Computed values

DFT-r2SCAN gives ZrMo2N4 (space group Pbcn) a density of 7.12 g/cm³, an energy relative to the most stable decomposition products of -150 meV atom⁻¹ and a cohesive energy (E_coh) of 6.28 eV atom⁻¹.

DFT-r2SCAN predicts that K1 Nb8 O14 (space group C2/m, No. 12) has a density of 5.91 g/cm³, an energy relative to the most stable decomposition products of 8 meV atom⁻¹, a cohesive energy (E_coh) of 6.66 eV atom⁻¹ and a N(E_F) of 0.12 per eV per atom.

vdW-DF3-opt2 gives Bi2 Se3 (space group P-31c, No. 163) a density of 7.19 g/cm³ and an energy relative to the most stable decomposition products of 17 meV atom⁻¹. As measured, Bi2 Se3 (hexagonal, R-3m) has a density of 7.5 g/cm³ (298 K).

r²SCAN+D4 gives I7 Sc6 Te7 V1 (space group R32, No. 155) a density of 4.77 g/cm³ and an energy relative to the most stable decomposition products of 69 meV atom⁻¹.

DFT-r2SCAN predicts that As1 Mg1 Rb1 (space group P4/nmm, No. 129) has a density of 3.57 g/cm³, an energy relative to the most stable decomposition products of -116 meV atom⁻¹ and a cohesive energy (E_coh) of 2.60 eV atom⁻¹.

DFT-r2SCAN predicts that Ba1 Ge1 Os2 Sc3 (space group P4/nmm, No. 129) has a density of 7.87 g/cm³, an energy relative to the most stable decomposition products of 29 meV atom⁻¹, a cohesive energy (E_coh) of 5.47 eV atom⁻¹ and a N(E_F) of 0.55 per eV per atom.

DFT-r2SCAN predicts that Bi6 F22 Ti1 (space group P-1, No. 2) has a density of 6.69 g/cm³, an energy relative to the most stable decomposition products of 36 meV atom⁻¹ and a cohesive energy (E_coh) of 4.06 eV atom⁻¹.

r²SCAN+rVV10 gives Be1 Se2 Zn1 (space group Pmn21, No. 31) a density of 4.90 g/cm³ and a cohesive energy (E_coh) of 3.60 eV atom⁻¹.

DFT-r2SCAN predicts that Ni3 Rh2 (space group Immm, No. 71) has a density of 10.51 g/cm³, an energy relative to the most stable decomposition products of 18 meV atom⁻¹, a cohesive energy (E_coh) of 4.93 eV atom⁻¹ and a N(E_F) of 0.94 per eV per atom.

DFT-r2SCAN gives N4 Si2 W1 (space group P63/mmc, No. 194) a density of 6.72 g/cm³, an energy relative to the most stable decomposition products of -74 meV atom⁻¹ and a cohesive energy (E_coh) of 6.31 eV atom⁻¹.

DFT-r2SCAN predicts that Bi2 Cd1 Ir11 Ni1 Pt1 Sn12 (space group P3m1, No. 156) has a density of 12.63 g/cm³, an energy relative to the most stable decomposition products of 40 meV atom⁻¹, a cohesive energy (E_coh) of 4.98 eV atom⁻¹ and a N(E_F) of 0.42 per eV per atom.

BEEF-vdW predicts that Cd3 Pt5 (space group P4/mmm, No. 123) has a density of 15.63 g/cm³ and a N(E_F) of 0.84 per eV per atom.

r²SCAN+rVV10 predicts that Mo1 Pb7 S24 (space group Pm, No. 6) has a density of 4.82 g/cm³, an energy relative to the most stable decomposition products of 163 meV atom⁻¹ and a cohesive energy (E_coh) of 3.37 eV atom⁻¹.

DFT-r2SCAN predicts that Cs2Mg4SiF14 (space group C2/m) has a density of 3.86 g/cm³, an energy relative to the most stable decomposition products of 33 meV atom⁻¹ and a cohesive energy (E_coh) of 4.83 eV atom⁻¹.

r²SCAN+U gives Cu16 Gd7 O32 Ta1 (space group P2, No. 3) a density of 7.60 g/cm³ and an energy relative to the most stable decomposition products of 31 meV atom⁻¹.

DFT-r2SCAN predicts that Al3 Si6 Y5 Zr1 (space group Cmmm, No. 65) has a density of 4.42 g/cm³, an energy relative to the most stable decomposition products of 40 meV atom⁻¹, a cohesive energy (E_coh) of 5.08 eV atom⁻¹ and a N(E_F) of 0.35 per eV per atom.

r²SCAN+rVV10 gives S1 Ta4 (space group P4/nmm, No. 129) a density of 14.44 g/cm³, an energy relative to the most stable decomposition products of 30 meV atom⁻¹, a cohesive energy (E_coh) of 7.71 eV atom⁻¹ and a N(E_F) of 0.63 per eV per atom.

DFT-PBEsol gives Al2 N3 Th4 (space group P-3m1, No. 164) a density of 9.77 g/cm³, an energy relative to the most stable decomposition products of 201 meV atom⁻¹ and a N(E_F) of 0.48 per eV per atom.

DFT-r2SCAN predicts that ThCN (space group C2/m) has a density of 8.42 g/cm³, an energy relative to the most stable decomposition products of 30 meV atom⁻¹ and a cohesive energy (E_coh) of 7.26 eV atom⁻¹.

DFT-r2SCAN gives ScHfN2 (space group I41/amd) a density of 9.14 g/cm³, an energy relative to the most stable decomposition products of -7 meV atom⁻¹, a cohesive energy (E_coh) of 7.11 eV atom⁻¹ and a N(E_F) of 0.22 per eV per atom.

r²SCAN+rVV10 gives CsMgSc23Hf6Se32S16 (space group P2/m) a density of 4.28 g/cm³, an energy relative to the most stable decomposition products of 37 meV atom⁻¹ and a cohesive energy (E_coh) of 5.40 eV atom⁻¹.

r²SCAN+rVV10 gives Se8 Ta3 W1 (space group Cm, No. 8) a density of 8.63 g/cm³, an energy relative to the most stable decomposition products of 0 meV atom⁻¹, a cohesive energy (E_coh) of 5.44 eV atom⁻¹ and a N(E_F) of 0.16 per eV per atom. Measurements on W0.25Ta0.75Se2 (alloy, CdCl2 type, R-3m) find a density of 8.79 g/cm³ (powder, X-ray density).

DFT-r2SCAN gives Ag2 Cu1 Ti1 (space group Pmmn, No. 59) a density of 8.72 g/cm³, an energy relative to the most stable decomposition products of 155 meV atom⁻¹, a cohesive energy (E_coh) of 3.50 eV atom⁻¹ and a N(E_F) of 0.39 per eV per atom.

r²SCAN+U+rVV10 gives Cu2Si2O5 (space group P2/c) a density of 3.51 g/cm³ and an energy relative to the most stable decomposition products of 79 meV atom⁻¹.

DFT-r2SCAN gives Hf8 N9 Sc2 Sn2 (space group P4/mmm, No. 123) a density of 10.66 g/cm³, a cohesive energy (E_coh) of 6.81 eV atom⁻¹ and a N(E_F) of 0.283 per eV per atom.

DFT-r2SCAN predicts that Hf2 O6 Sr1 Zn1 (space group R-3, No. 148) has a density of 7.68 g/cm³, an energy relative to the most stable decomposition products of 115 meV atom⁻¹ and a cohesive energy (E_coh) of 6.48 eV atom⁻¹.

DFT-r2SCAN gives Al1 Hf1 Si1 (space group Cmcm, No. 63) a density of 7.65 g/cm³, an energy relative to the most stable decomposition products of 88 meV atom⁻¹, a cohesive energy (E_coh) of 5.36 eV atom⁻¹ and a N(E_F) of 0.40 per eV per atom.

DFT-r2SCAN gives N30 Pd8 Zr33 (space group I4/mmm, No. 139) a density of 7.83 g/cm³, an energy relative to the most stable decomposition products of 57 meV atom⁻¹, a cohesive energy (E_coh) of 6.85 eV atom⁻¹ and a N(E_F) of 0.35 per eV per atom.

DFT-r2SCAN predicts that Ga3 O12 Sc2 Y3 (space group Ibca, No. 73) has a density of 5.18 g/cm³, an energy relative to the most stable decomposition products of 58 meV atom⁻¹ and a cohesive energy (E_coh) of 6.35 eV atom⁻¹. Experiment gives Ga3 O12 Sc2 Y3 (garnet, Ia-3d) a density of 5.2 g/cm³.

DFT-r2SCAN gives As2 Ca10 S7 (space group C2/m, No. 12) a density of 2.76 g/cm³, an energy relative to the most stable decomposition products of 29 meV atom⁻¹ and a cohesive energy (E_coh) of 4.63 eV atom⁻¹.

DFT-r2SCAN gives YSnSb4Te4 (space group R-3m) a density of 5.98 g/cm³, a cohesive energy (E_coh) of 3.14 eV atom⁻¹ and a N(E_F) of 0.032 per eV per atom.

DFT-r2SCAN predicts that Ac1 Ba2 F5 S1 (space group P4/nmm, No. 129) has a density of 5.76 g/cm³, an energy relative to the most stable decomposition products of 18 meV atom⁻¹ and a cohesive energy (E_coh) of 5.61 eV atom⁻¹.